Ti2Ru3Al (P4/mmm) was studied in DFT-r2SCAN, where its E_f equals -0.8 eV/atom.